First-principles data

compound & space group & system & functional & result \\
\hline
In2Si2O7 & C2/m & - & DFT-r2SCAN & bulk modulus 171 GPa \\
ScCu$_{4}$Au & F$\bar{4}$3m & - & SevenNet-0 (machine-learned potential) & bulk modulus 128 GPa \\
YScAlN3 & P3m1 & +2.4% uniaxial strain along [1-100], other dimensions held & TASK & theoretical smallest direct gap 2.423 eV \\
PdSeO$_{4}$ & C2/c & - & DFT-PBEsol & bulk modulus 22 GPa \\